{"formula": "Ba1 Nb1 O6 Sr1 Ta1", "sg": "F-43m, #216", "xc": "r2SCAN+rVV10", "remark": "doubtful: the cell and its end members may not have kept one structure", "ΔH_mix relative to Ba2TaNbO6 (Fm-3m) and Sr2TaNbO6 (Fm-3m) [meV per atom]": 4.027}